First-principles data

With r2SCAN meta-GGA, we obtain for V 2p in V2C (No. 164) (reference: vanadium, in space group 229) a binding energy from the Fermi level of 512.90 eV, a binding energy shift of 0.80 eV, an initial state part of the shift of 0.69 eV and a screening part of the shift of 0.11 eV.

Calculations on N 1s in Ti4C3N (No. 221) (reference: TiN, in space group 225) with r2SCAN meta-GGA yield a binding energy from the Fermi level of 396.66 eV, a binding energy shift of -0.51 eV, an initial state part of the shift of -0.44 eV and a screening part of the shift of -0.06 eV.

Calculations on the Al 2p core level of Mn2Al3 (P4132) (reference: aluminium, in space group 225) with r2SCAN meta-GGA yield a binding energy from the Fermi level of 72.58 eV, a binding energy shift of -0.12 eV, an initial state part of the shift of -0.33 eV and a screening part of the shift of 0.21 eV.

Calculations on V 2p in A15 V3Ge (No. 223) (reference: vanadium, in space group 229) with r2SCAN meta-GGA yield a binding energy from the Fermi level of 512.17 eV, a binding energy shift of 0.07 eV, an initial state part of the shift of 0.03 eV and a screening part of the shift of 0.04 eV.

With HSE06 hybrid DFT, we obtain for Zn 2p3/2 in In2ZnSc (No. 123) a binding energy from the Fermi level of 1018.87 eV.

Calculations on Mn 2p in MnVAs (No. 129) (reference: ferromagnetic MnP, in space group 62) with r2SCAN meta-GGA yield a binding energy from the Fermi level of 638.89 eV, a binding energy shift of 0.19 eV, an initial state part of the shift of -0.09 eV and a screening part of the shift of 0.28 eV.

With r2SCAN meta-GGA, we obtain for V 2p in Cr3Si-type NiV3 (reference: vanadium, in space group 229) a binding energy from the Fermi level of 512.48 eV, a binding energy shift of 0.38 eV, an initial state part of the shift of 0.36 eV and a screening part of the shift of 0.02 eV.

Calculations on Te 3d5/2 in NiAs-type ScTe with HSE06 hybrid DFT yield a binding energy from the Fermi level of 570.88 eV.

With r2SCAN meta-GGA, we obtain for C 1s in Nb2C (No. 164) (reference: graphite, in space group 194) a binding energy from the Fermi level of 282.53 eV, a binding energy shift of -1.87 eV, an initial state part of the shift of -0.72 eV and a screening part of the shift of -1.15 eV.

With r2SCAN meta-GGA, we obtain for Si 2p in Rh7Zr3Si4 (No. 12) (reference: silicon, in space group 227) a binding energy from the Fermi level of 98.86 eV, a binding energy shift of 0.07 eV, an initial state part of the shift of 0.29 eV and a screening part of the shift of -0.22 eV.